Calculated properties

r2SCAN+rVV10 gives SiH4 adsorbed on bare rutile GeO2(110) (coverage 0.93 per nm², reacted: split into SiH3 (on O) and H (on Ge), 1 Si-H bond opened) (remark: not checked against measurements; depends on the slab's thickness; other products may be lower) a reactive adsorption energy relative to the gas-phase molecule (negative = exothermic) of -1.92 eV.

r2SCAN + a Boltzmann size-effect model predicts that PdLi in P-6m2, #187 (averaged over orientations, single crystal with fully diffuse surfaces) (remark: not checked against measurements; its bulk resistivity comes from a calculation that missed its lab check) has a square-wire resistivity at 295 K and 5 nm linewidth of 41.7 μΩ cm, a square-wire resistivity at 295 K and 10 nm linewidth of 23.2 μΩ cm, a square-wire resistivity at 295 K and 20 nm linewidth of 13.8 μΩ cm and a square-wire resistivity at 295 K and 50 nm linewidth of 8.07 μΩ cm.

PBE0-D3(BJ)//ωB97X-D3(BJ) gives the gas-phase dissociative ionization e⁻ + HfEtCl3 → HfCl3⁺ + C2H5 + 2 e⁻ (remark: not checked against measurements) a reaction threshold energy from thermochemistry at 0 K of 10.84 eV.

LAK on r2SCAN geometries gives an O atom (bonded to 1 In and 3 Zn; 3.56 Å from the defect) at interstitial H (charge -1; as a hydroxyl; nearest metals Zn at 2.3 Å, Ga at 2.3 Å, Zn at 2.6 Å, Zn at 2.7 Å and In at 2.7 Å) in amorphous In-Ga-Zn oxide (In:Ga:Zn = 4:2:3) (remark: such values missed their lab check; a learned potential made the glass; metals trap two of the electrons, and in HSE06 such forms are almost never as stable as charge +1) a nuclear quadrupole coupling constant C_Q of ¹⁷O of -1.05 MHz.

LAK on r2SCAN geometries predicts that Ge:Bi (Fd-3m, [Bi] = 8.1×10²⁰ cm⁻³, 1.85% of Ge sites) (periodic array of neutral dopants, at the undoped r2SCAN lattice, no spin-orbit coupling, conduction band edge taken at L) (remark: the same calculation in HSE06 missed its lab check) has a calculated Δ(EC − EV) of the pristine host with the same density n of jellium-compensated electrons of -0.008 eV.

r2SCAN with half a core hole gives an O atom (neighbours Ga at 1.84 Å (which has 4 O), Ga at 1.85 Å (4 O), In at 2.16 Å (5 O); 2.94 Å from the defect) at an O vacancy (charge 0; the missing O was bonded to 2 Ga and 1 Zn; nearest metals Zn at 1.4 Å, Ga at 1.7 Å, Ga at 2.8 Å, Ga at 3.6 Å and In at 3.7 Å) in low-density amorphous InGaZnO4 (5.24 g/cm³) (1 eV broadening, energy scale calibrated to ZnO's measured peak) (remark: not checked against measurements; a learned potential made the glass) a cross section at the 1st of 2 maxima in the O K-edge NEXAFS spectrum of 1.04 Mb and a peak absorption cross section at the oxygen K edge (2nd peak out of 2) of 1.01 Mb.

DFT-HSE06 predicts that Ni on In's site in bixbyite In2O3 in Ia-3 (charge -1, spin 1, on the In site with 6 O at a mean 2.18 Å, about S6 symmetry, nucleus: O with 4 In at 2.13 to 2.23 Å, 4.55 Å from the atom with the most spin, mean of 6 alike) has a smallest-magnitude principal value of the ¹⁷O hyperfine tensor of -0.23 MHz, a ¹⁷O principal hyperfine coupling constant (middle by magnitude) of -0.34 MHz, a largest-magnitude principal value of the ¹⁷O hyperfine tensor of -0.87 MHz and a core-polarization contribution to the ¹⁷O isotropic hyperfine coupling constant of 0.10 MHz.

ωB97X-D3(BJ) predicts that the reaction in which gaseous Ir(acac)(CO)2 and SiH2Cl2 swap ligands to produce gaseous IrH(CO)2 and SiHCl2OC(CH3)(CHC(CH3)(O)) (acac: acetylacetonate) has an interatomic distance R(Ir-H) of the newly created bond in the first product of 1.54 Å, an Ir-H Mayer BO (bond formed, product 1) of 0.97, a Hirshfeld charge of Ir in the first product of -0.01 e, a Si–O internuclear separation for the new bond in the second-listed product of 1.72 Å, a second-product Mayer bond order for the newly created Si–O bond of 1.53 and a Hirshfeld charge on Si in the second product of 0.37 e.

PBEsol at r2SCAN's lattice gives the C-F pair (C_i–F_i) in diamond cubic Si in Fd-3m, #227 (charge -1, Cs symmetry) (remark: further local modes may be missing) an average C–Si bond length (3 bonds of the defect C, 64-site supercell, single k-point) of 1.798 Å and a F-Si bond distance at the defect in the 64-site cell with one k-point of 1.685 Å.

transition-state theory on ωB97M-V//r2SCAN+rVV10 predicts that the ligand transfer F* + SiCl2(CH3)2 → Cl* + SiFCl(CH3)2, which hands Cl to the added Al atom (originally bonded to 5 F) on alpha-AlF3 (01-12) slab with one surplus AlF3 formula unit on the surface (1.92 nm² cell) (remark: r2SCAN+rVV10 missed its lab check on barriers; the barrier may be largely the molecule's release from another site) has a log10 of the reaction rate per free site (s⁻¹) from the gas at 1 Torr and 150 °C of -8.7, a log10 of the reaction rate per free site (s⁻¹) from the gas at 1 Torr and 250 °C of -6.9, a log10 of the reaction rate per free site (s⁻¹) from the gas at 1 Torr and 350 °C of -5.7, a log10 of the first-order rate constant in s⁻¹ for reaction of the adsorbed reactant at 150 °C of -6.8, a log10 of the first-order rate constant in s⁻¹ for reaction of the adsorbed reactant at 250 °C of -3.1 and a log10 of the first-order rate constant in s⁻¹ for reaction of the adsorbed reactant at 350 °C of -0.5.

HSE06 (relaxed in HSE06) predicts that self-trapped holes (a peroxide at charge +2) in amorphous In-Ga oxide (In:Ga = 1:5) (on atoms within a few Å of an O site at the top of the valence band, originally bonded to Ga at 1.77 Å, Ga at 1.79 Å) (remark: a learned potential made the glass; not checked against measurements, and a related check on crystals missed; one site in one model) has an effective correlation energy U of -0.13 eV.

DFT-HSE06 predicts that a Si dangling bond (backed by three Si) near the interface of SiO2 on Si(001) under 1.5% biaxial tension (0.9 Å into the Si from interface 2, Fermi level at the VBM of Si, against H2 molecules) (remark: one site in one model; not checked against measurements) has a formation energy of the charge state +1 defect from the hydrogen-passivated site of 1.29 eV, a formation energy of the charge state 0 defect from the hydrogen-passivated site of 1.10 eV and a formation energy of the charge state -1 defect from the hydrogen-passivated site of 1.97 eV.